CuMnSeTe in R3m, #160; PET-OMat-S (machine-learned potential) (remark: not the ground state); heat of formation: -0.15 eV/atom
Bi2PbZrO6 in Pmm2, #25; SCAN; heat of formation: -1.79 eV/atom
Hf4Mo2BN in P-3m1, #164; LAK (remark: doubtful: it includes the strain energy of another functional's geometry); heat of formation: -0.34 eV/atom
Zn4CrAlO7 in P6_3/mmc, #194; PBE+U; heat of formation: -2.19 eV/atom
PdCuIn4 in I422, #97; DFT-PBEsol (remark: doubtful: it includes the strain energy of another functional's geometry); heat of formation: -0.21 eV/atom
ZnGeCS in Pmm2, #25; rev-vdW-DF2; heat of formation: 0.08 eV/atom
ordered Sn0.5Si0.5C in P3m1, #156; DFT (LDA); heat of formation: 0.44 eV/atom
VMo2N3 in P-3m1, #164; SevenNet-0 (machine-learned potential); heat of formation: -0.70 eV/atom
RbYMo2O6 in P4/mmm, #123; DFT-PBEsol (remark: doubtful: it includes the strain energy of another functional's geometry); heat of formation: -2.30 eV/atom
BaPbTi2O6 in P4mm, #99; SevenNet-l3i5+D3(BJ) (machine-learned potential); heat of formation: -2.77 eV/atom
Ca2RuSnO6 in P4/mmm, #123; MACE-MPA-0 (machine-learned potential); heat of formation: -1.99 eV/atom
AgCuS in Cmcm, #63; rSCAN (remark: doubtful: it includes the strain energy of another functional's geometry); heat of formation: -0.18 eV/atom
NbWO4 in Cmmm, #65; DFT (LDA) (remark: doubtful: it includes the strain energy of another functional's geometry); heat of formation: -2.56 eV/atom
Ba2MnFeO6 in P4/mmm, #123; DFT-r2SCAN (remark: doubtful: it includes the strain energy of another functional's geometry); heat of formation: -2.33 eV/atom
Pt2NiCu9 in P4/mmm; DFT-PBEsol; heat of formation: -0.07 eV/atom
IrO2 in Pa-3; DFT-PBE; heat of formation: -0.71 eV/atom; vs experimental value: IrO2 (P42/mnm): formation enthalpy = -0.8343 eV/atom (298 K)
PdPtCo2O4 in C2/m, #12; DFT (LDA); heat of formation: -1.17 eV/atom
Ca2FeSbO6 in P4/mmm; DFT-PBE; heat of formation: -1.98 eV/atom
Hf3CN2 in C2/m, #12, C2/m configuration, 39% heteroatomic pairs; PET-OMAD-S (machine-learned potential); heat of formation: -1.69 eV/atom
PtNiAlAs in Pmn2_1, #31; rSCAN (remark: doubtful: it includes the strain energy of another functional's geometry); heat of formation: -0.50 eV/atom
PdAg2Cu3Sn2 in Pm, #6; DFT-PBE; heat of formation: -0.05 eV/atom
ordered InTe0.5Se0.5 in R3m, #160; PET-OMAD-S+D3(BJ) (machine-learned potential); heat of formation: -0.30 eV/atom
SnZn4SeTe4 in Cm; PET-OMAD-S (machine-learned potential); heat of formation: -0.30 eV/atom
Zn3Se2S in Imm2; DFT (LDA); heat of formation: -0.67 eV/atom